Computed values

Formula, Space group, Case, Method, Computed band gap Eg [eV]
α-Zn2V2O7, C2/c, +1% biaxial strain in the (001) plane, HSE06, 4.08
GaRh2LaGe, #107, -, HSE06, 0.00